Simulation summary

| Crystal | Symmetry | Case | Theory | Remark | Substitution energy [eV] |
|---|---|---|---|---|---|
| CsH2PO4 | P21/m | Ge substituting for P, 1 in 4 | revPBE+D3 | doubtful: it includes the strain energy of another functional's geometry | 4.27 |
| ordered Al1.5Ga0.5O3 | No. 8 | N_O defect (site 3 of 6), 1 in every 24 substituted | PBE | doubtful: it includes the strain energy of another functional's geometry | 5.53 |
| Mo4S4SeTe3 | Cm | Nb substituting for Mo (next to 4 S and 2 Se), 1 in 8 | PBE+D3(BJ) | - | -1.04 |
| ordered Ge0.125Si0.875 | No. 6 | P_Ge defect, 1 in every 4 substituted | LDA | doubtful: it includes the strain energy of another functional's geometry | 0.15 |
| Ga2AlAs2Sb | Cm | Bi substituting for Sb, 1 in 6 | PBE | - | 0.52 |
| ordered Mg0.5Zn0.5O | No. 160 | Y_Mg defect (site 1 of 2), 1 in every 8 substituted | PBE | doubtful: it includes the strain energy of another functional's geometry | -0.56 |
| full-Heusler CrCo2Al | - | Fe_Cr defect, 1 in every 8 substituted | MACE-MPA-0 (machine-learned potential) | - | -0.34 |
| Mo4S3Se2Te3 | No. 156 | Fe_Mo defect (site 2 of 4), 1 in every 12 substituted | r²SCAN+rVV10 | doubtful: it includes the strain energy of another functional's geometry | 2.24 |
| Si (elemental silicon) | No. 166 | Ga_Si defect, -2.4% biaxial strain in the (111) plane, 1/32 doping | PW91 | doubtful: it includes the strain energy of another functional's geometry | 0.63 |
| ordered Sb2Se1.5Te1.5 | No. 2 | Bi_Se defect (3-fold site), 1 in every 9 substituted | r²SCAN+rVV10 | doubtful: it includes the strain energy of another functional's geometry | 0.49 |
| MoSn3S8 | No. 166 | P_S defect (next to 3 Sn), 1 in every 16 substituted | PBE | - | 1.31 |
| BaCu2PAs | I4mm | Sb substituting for As, 1 in 5 | LDA | doubtful: it includes the strain energy of another functional's geometry | 0.37 |
| CuAl7 | No. 12 | Cd_Al defect (site 1 of 4), 1 in every 21 substituted | PBE+D4 | - | 0.85 |
| alpha-Si3N4 | P31c | Al substituting for Si (site 1 of 2), 1 in 12 | PET-OMat-S (machine-learned potential) | - | 0.86 |
| C (carbon) | - | N_C defect in a sheet, 1 in every 32 substituted | PBE+D3(BJ) | doubtful: it includes the strain energy of another functional's geometry | 0.62 |
| MgCd2Zn2S5 | No. 160 | P_S defect (site 2 of 5), 1 in every 20 substituted | r²SCAN+D3(BJ) | doubtful: it includes the strain energy of another functional's geometry | 3.62 |